- Zr₂CO (space group P4mm, no. 99): r2SCAN density 6.947 g/cm³, mean distance to the nearest neighbour 2.277 Å, lattice constant a 3.284 Å, lattice constant c 14.00 Å, mean distance from the O site to its 6 nearest neighbours 2.349 Å
- ZrCu2Hg (space group Fm-3m): r2SCAN density 10.89 g/cm³, mean distance to the nearest neighbour 2.748 Å, lattice constant a 6.345 Å, mean distance from the Hg site to its 8 nearest neighbours 2.748 Å
- Mn4Al3In (space group I4/mmm): r2SCAN density 5.890 g/cm³, mean distance to the nearest neighbour 2.736 Å, lattice constant a 5.533 Å, lattice constant c 7.652 Å, mean distance from Al to its 12 nearest neighbours 2.746 Å, mean distance from In to its 12 nearest neighbours 2.746 Å
- KAlSe₂O₈ (space group C2/m, no. 12): r2SCAN density 3.430 g/cm³, mean distance to the nearest neighbour 1.752 Å, lattice constant a 8.191 Å, lattice constant b 5.285 Å, lattice constant c 7.908 Å, β of the conventional cell 95.34 °